PBEsol ΔSCF on r²SCAN+rVV10 geometries predicts that a surface O atom (bonded to Hf, and to Hf of the adsorbate; accepting an H bond from O; level with the adsorbate-free surface's top heavy atom) beside the adsorbed product of the step O-Hf(C5H5)(NMe2)2* + O3 → O-Hf(C5H5)(NMe2)(NMeCH2-OOOH)* (earlier: HfCp(NMe2)3 binds at O-H and loses NMe2 as HNMe2) on hydroxylated monoclinic HfO2(-111), with 2.3 terminal OH and 2.3 bridging OH per nm² (coverage 0.76 per nm²) (remark: its lab check passed, but had no case like this; the product may have lower forms) has an EB(O 1s) (adsorbate-free surface E_vac = 0, calibrated to one experimental line) of 534.89 eV and an O 1s core-level shift with respect to the substrate line of -0.46 eV.

r²SCAN gives an O atom (bonded to 2 In and 2 Ga; 3.61 Å from the defect) at an O vacancy holding one H (charge +1; as H on metal; the missing O was bonded to 1 In and 2 Zn; nearest metals Zn at 1.8 Å, In at 2.2 Å, Zn at 2.3 Å, In at 2.8 Å and Ga at 3.1 Å) in amorphous InGaZnO4 generated with a cooling rate of 270 K/ps (remark: not checked against measurements; a learned potential made the glass; includes a lasting rearrangement of the glass; without the cell's charged background, about 0.2 eV higher per unit of positive charge; with the core hole its sign may differ) an O 1s XPS binding energy shift (initial-state approximation) referenced to the mean of all O sites in the defect-free film of 0.20 eV and a ΔEB(O 1s, initial state) with respect to the same site in the defect-free cell of -0.36 eV.

ωB97M-V without VV10//ωB97X-D3(BJ) gives gaseous Si(NMe2)4 (name: tetrakis(dimethylamino)silane) a dipole moment μ of 0.00 D.

CCSD(T)//PBE0-D3(BJ) gives the gas-phase reaction GeCl3(NHMe) → GeCl3 + NHMe (remark: not checked against measurements) a bond-breaking enthalpy at 298 K of 336.0 kJ/mol.

HSE predicts that wurtzite AlN with In on 8.33% of the cation sites and Y on 8.33% of the cation sites (stress-free, one quasi-random Al40In4Y4N48 cell, single domain) (remark: the same calculation in r2SCAN+rVV10 missed its lab check) has a piezoelectric coefficient d33 of 6.9 pm/V, a piezoelectric coefficient d31 of -2.9 pm/V, a piezoelectric coefficient d15 of -3.7 pm/V and an effective piezoelectric coefficient d33,f of a clamped film along c of 4.83 pm/V.

transition-state theory on HSE06-D3(BJ)//r²SCAN+rVV10 (no better than guessing on published processes) predicts that the initial uptake of Si2Cl6 after the inhibitor (dimethylamino)trimethylsilane (100 Pa; a layer with a one-molecule gap in each cell wherever it stays) on (100)-oriented Si substrate (2×1, every dimer atom bonded to one H) relative to an amorphous SiO2 substrate (4.1 OH/nm²) (precursor at 10 Pa) (remark: r2SCAN+rVV10 missed its lab check on sticking probabilities; first steps on ideal surfaces, not a film's selectivity; one patch of a glass that a learned potential made; the limits are for a further step that takes 1 s or no time; the slab has a lower form; this approach missed its lab check on selectivity) has a log10(uptake rate on H-terminated Si / uptake rate on SiO2) at 250 °C (lower bound) of -4.6 and a log₁₀ of the H-terminated Si to SiO2 uptake-rate ratio at 250 °C (upper limit) of -1.5.

ωB97M-V//ωB97X-D3(BJ) gives gaseous Zr(NH2) (name: amidozirconium) a proportion of Zr 4d character in the extra electron's orbital in the optimised anion structure of 96 % and an rms radius of the anion orbital holding the extra electron after geometry relaxation of 1.5 angstrom.

LAK ΔSCF on r²SCAN geometries gives a Zn atom (neighbours O at 1.86, 1.96, 2.05, 2.21 and 2.31 Å; nearest metal Ga at 2.84 Å) in amorphous oxide with a metal composition of In:Ga:Zn = 1:2:1 (defect-free, quenched sample 1) (remark: not checked against measurements; a learned potential made the glass) a Zn 2p core-level shift (CLS) from the mean Zn binding energy in the pristine film of -0.15 eV.

HSE06 (partly with r²SCAN force constants) + T-matrix and Boltzmann transport gives the point defect Al_{i} in 4H-silicon carbide (4H polytype, charge +3, no free-carrier scattering, 1e20 defects/cm³, averaged over directions) (remark: the same calculation in r2SCAN missed its lab check on dopants that give free carriers; the defect's scattering is probably a little low) a lattice thermal conductivity κL at room temperature for a boundary mean free path of 20 nm of 23.5 W/(m K), a lattice thermal conductivity κL at room temperature for a boundary mean free path of 100 nm of 53.0 W/(m K) and a lattice thermal conductivity κL at room temperature for a boundary mean free path of 1000 nm of 125 W/(m K).

harmonic transition-state theory on RPBE//rev-vdW-DF2 gives decomposition of adsorbed CHCCCHCHC to adsorbed CCHCHC and adsorbed CHC on the Ir(211) surface a log₁₀ of the forward rate constant kf (s⁻¹) at 200 °C of 0.4, a log₁₀ of the forward rate constant kf (s⁻¹) at 300 °C of 2.6, a log₁₀ of the forward rate constant kf (s⁻¹) at 400 °C of 4.2 and a log10 of the site-normalized backward rate constant in s⁻¹ at unit coverages, 300 °C of -0.8.

HSE06 (relaxed in HSE06) gives O-site vacancy in 5:1 Ga:Zn amorphous oxide (cation atomic ratio) (174-atom sample no. 2, Fermi level at the conduction band minimum, against ½O2) (remark: a learned potential made the glass; not checked against measurements) a lowest defect formation energy over all sites, charge state +2 of 3.53 eV and a lowest defect formation energy over all sites, charge state 0 of 2.96 eV.

ωB97M-V//r²SCAN+rVV10 predicts that the reaction O-H* + Hf(MeCp)2Me(OMe) → O-Hf(MeCp)2Me* + MeOH (Hf(MeCp)2Me(OMe) = methoxo(methyl)bis(methylcyclopentadienyl)hafnium) at a full inhibitor layer of trimethoxy(propyl)silane (bound by Si(nPr)(OMe)3 + H* → SiC5H13O2* + CH4O; 2.8 per nm²) on non-crystalline SiO2 with 4.1 surface OH groups per square nanometer (1.45 nm² cell) (remark: not checked against measurements; from a constrained structure, not a true saddle; one patch of a glass that a learned potential made; the slab has a lower form) has a transition-state energy relative to the separated reactants of 3.09 eV, a surface reaction barrier starting from the adsorbed state of 3.91 eV and a transition-state energy difference between the inhibited and uninhibited surfaces (inhibited − uninhibited, each at its best site) of 4.01 eV.